Computed values

When a Zn atom (bonded to 4 O; 2.60 Å from the defect) at interstitial H (charge -1; as H on metal; nearest metals Ga at 1.6 Å, Zn at 2.6 Å, Ga at 2.8 Å, Zn at 2.9 Å and In at 3.0 Å) in amorphous indium gallium zinc oxide with an atomic ratio of In:Ga:Zn = 1:2:1 is calculated with LAK on r²SCAN geometries (remark: such values missed their lab check; a learned potential made the glass; usually not the lowest form at this charge; includes a lasting rearrangement of the glass), the quadrupole coupling C_Q of ⁶⁷Zn is -14.1 MHz.

We ran LAK on r²SCAN geometries on a Zn atom (bonded to 3 O; 3.02 Å from the defect) at an O vacancy with one H 3.5 Å away (charge -1; as H on metal; the missing O was bonded to 1 In and 3 Zn; the metals nearest to the vacant site are In at 1.6 Å, Zn at 1.9 Å, Zn at 2.6 Å, Zn at 2.6 Å and Zn at 3.0 Å) in indium zinc oxide (amorphous, 1 In per 5 Zn) (remark: such values missed their lab check; a learned potential made the glass; metals trap two of the electrons, and in HSE06 such forms are almost never as stable as charge +1; includes a lasting rearrangement of the glass) and found that its quadrupole coupling C_Q of ⁶⁷Zn is 53.5 MHz.

We ran r2SCAN on a Zn atom (bonded to 4 O; 2.55 Å from the defect) at interstitial H (charge -1; as a hydroxyl; nearest metals Zn at 2.3 Å, In at 2.4 Å, Zn at 2.5 Å, Zn at 2.6 Å and In at 3.1 Å) in indium zinc oxide (amorphous, 1 In per 2 Zn) (remark: such values missed their lab check; a learned potential made the glass; it may ionize in a larger cell; metals trap two of the electrons, and in HSE06 such forms are almost never as stable as charge +1; includes a lasting rearrangement of the glass) and found that its quadrupole coupling C_Q of ⁶⁷Zn is 23.9 MHz and its field-gradient asymmetry η is 0.25.

We ran r2SCAN on a Zn atom (bonded to 5 O; to 4 O without the defect; 3.77 Å from the defect) at interstitial H (charge -1; as a hydroxyl; nearest metals Ga at 2.3 Å, Zn at 2.6 Å, In at 2.7 Å, Ga at 2.7 Å and Ga at 3.0 Å) in amorphous indium gallium zinc oxide with an atomic ratio of In:Ga:Zn = 3:2:1 (remark: such values missed their lab check; a learned potential made the glass; it may ionize in a larger cell; metals trap two of the electrons, and in HSE06 such forms are almost never as stable as charge +1) and found that its quadrupole coupling C_Q of ⁶⁷Zn is -17.7 MHz and its field-gradient asymmetry η is 0.53.

We ran r2SCAN on a Zn atom (bonded to 4 O at 1.94 to 2.03 Å) in gallium zinc oxide (amorphous, 1 Ga per 1 Zn) (defect-free, melt-quenched sample 5) (remark: such values missed their lab check; a learned potential made the glass; the sign means little, as η is near 1) and found that its quadrupole coupling C_Q of ⁶⁷Zn is -16.7 MHz and its field-gradient asymmetry η is 0.99.

We ran HSE06 on r²SCAN geometries on a Zn atom (bonded to 4 O at 1.94 to 2.05 Å) (the higher in coupling of 2 such) in amorphous indium gallium zinc oxide with an atomic ratio of In:Ga:Zn = 1:3:6 (defect-free, melt-quenched sample 7) (remark: such values missed their lab check; a learned potential made the glass) and found that its quadrupole coupling C_Q of ⁶⁷Zn is 11.6 MHz.

When a Zn atom (bonded to 4 O; 1.93 Å from the defect) at an O vacancy (charge 0; the missing O was bonded to 1 In and 2 Zn; nearest metals Zn at 1.9 Å, Zn at 2.0 Å, Ga at 2.7 Å, In at 2.7 Å and Zn at 3.5 Å) in amorphous In-Ga-Zn oxide (In:Ga:Zn = 1:1:2) is calculated with HSE06 on r²SCAN geometries (remark: such values missed their lab check; a learned potential made the glass), the quadrupole coupling C_Q of ⁶⁷Zn is 25.1 MHz.

We ran LAK on r²SCAN geometries on a Zn atom (bonded to 4 O; 3.84 Å from the defect) at an O vacancy holding one H (charge -1; as H on metal; the missing O was bonded to 1 In, 1 Ga and 1 Zn; nearest metals Ga at 1.8 Å, Zn at 2.5 Å, In at 2.6 Å, Zn at 3.0 Å and In at 3.5 Å) in amorphous indium gallium zinc oxide with an atomic ratio of In:Ga:Zn = 4:2:3 (remark: such values missed their lab check; a learned potential made the glass; it may ionize in a larger cell; metals trap two of the electrons, and in HSE06 such forms are almost never as stable as charge +1) and found that its quadrupole coupling C_Q of ⁶⁷Zn is 20.7 MHz.

When a Zn atom (bonded to 4 O; 3.93 Å from the defect) at an O vacancy (charge +2; the missing O was bonded to 1 Ga and 3 Zn; nearest metals Ga at 1.8 Å, Zn at 2.2 Å, Zn at 2.3 Å, Zn at 2.3 Å and Zn at 3.1 Å) in gallium zinc oxide (amorphous, 1 Ga per 2 Zn) is calculated with r2SCAN (remark: such values missed their lab check; a learned potential made the glass), the quadrupole coupling C_Q of ⁶⁷Zn is 15.7 MHz and the field-gradient asymmetry η is 0.77.

When a Zn atom (bonded to 4 O; to 5 O without the defect; 3.83 Å from the defect) at an O vacancy holding two H (charge +2; as one H on metal and a hydroxyl; the missing O was bonded to 2 In and 2 Zn; nearest metals In at 2.1 Å, In at 2.1 Å, Zn at 2.2 Å, Zn at 2.5 Å and Ga at 3.4 Å) in InGaZnO4 quenched into the amorphous state at 3 K ps⁻¹ is calculated with HSE06 on r²SCAN geometries (remark: such values missed their lab check; a learned potential made the glass), the quadrupole coupling C_Q of ⁶⁷Zn is 33.0 MHz.

We ran LAK on r²SCAN geometries on a Zn atom (with a share of the trapped electrons; neighbours O at 1.95, 1.96 and 2.05 Å; nearest metal Ga at 2.65 Å; 1.91 Å from the defect) at an O vacancy holding one H (charge -1; as H on metal; the missing O was bonded to 1 In, 1 Ga and 2 Zn; nearest metals Ga at 1.5 Å, Zn at 1.9 Å, In at 2.0 Å, Zn at 2.7 Å and Zn at 2.8 Å) in amorphous indium gallium zinc oxide with an atomic ratio of In:Ga:Zn = 5:1:6 (remark: such values missed their lab check; a learned potential made the glass; it may ionize in a larger cell; metals trap two of the electrons, and in HSE06 such forms are almost never as stable as charge +1) and found that its quadrupole coupling C_Q of ⁶⁷Zn is -16.7 MHz and its field-gradient asymmetry η is 0.57.

When a Zn atom (bonded to 4 O at 1.94 to 2.07 Å) in gallium zinc oxide (amorphous, 2 Ga per 1 Zn) (defect-free, melt-quenched sample 4) is calculated with r2SCAN (remark: such values missed their lab check; a learned potential made the glass), the quadrupole coupling C_Q of ⁶⁷Zn is 25.2 MHz and the field-gradient asymmetry η is 0.81.

We ran HSE06 on r²SCAN geometries on a Zn atom (bonded to 4 O; 3.35 Å from the defect) at interstitial H (charge -1; as a hydroxyl; nearest metals Zn at 2.2 Å, Zn at 2.4 Å, Zn at 2.5 Å, Zn at 2.5 Å and Zn at 2.6 Å) in amorphous In-Zn oxide (In:Zn = 1:3) (remark: such values missed their lab check; a learned potential made the glass; it may ionize in a larger cell; metals trap two of the electrons, and in HSE06 such forms are almost never as stable as charge +1) and found that its quadrupole coupling C_Q of ⁶⁷Zn is 13.9 MHz.

When a Zn atom (bonded to 4 O; 3.92 Å from the defect) at an O vacancy (charge 0; the missing O was bonded to 3 Zn; nearest metals Zn at 1.6 Å, Zn at 1.7 Å, Zn at 2.1 Å, Zn at 3.0 Å and Zn at 3.0 Å) in amorphous indium gallium zinc oxide with an atomic ratio of In:Ga:Zn = 1:1:4 is calculated with r2SCAN (remark: such values missed their lab check; a learned potential made the glass), the quadrupole coupling C_Q of ⁶⁷Zn is -12.9 MHz and the field-gradient asymmetry η is 0.19.

We ran HSE06 on r²SCAN geometries on a Zn atom (bonded to 4 O; 3.54 Å from the defect) at interstitial H (charge -1; as a hydroxyl; nearest metals Zn at 2.4 Å, Zn at 2.6 Å, Zn at 2.7 Å, Zn at 2.7 Å and Zn at 2.7 Å) in gallium zinc oxide (amorphous, 1 Ga per 5 Zn) (remark: such values missed their lab check; a learned potential made the glass; metals trap two of the electrons, and in HSE06 such forms are almost never as stable as charge +1; includes a lasting rearrangement of the glass) and found that its quadrupole coupling C_Q of ⁶⁷Zn is 31.9 MHz.

When a Zn atom (bonded to 4 O; 3.49 Å from the defect) at interstitial H (charge -1; as H on metal; nearest metals In at 1.8 Å, Ga at 1.9 Å, Zn at 2.5 Å, Zn at 3.2 Å and In at 3.3 Å) in amorphous In-Ga-Zn oxide (In:Ga:Zn = 2:1:3) is calculated with r2SCAN (remark: such values missed their lab check; a learned potential made the glass; usually not the lowest form at this charge; includes a lasting rearrangement of the glass), the quadrupole coupling C_Q of ⁶⁷Zn is -19.0 MHz and the field-gradient asymmetry η is 0.38.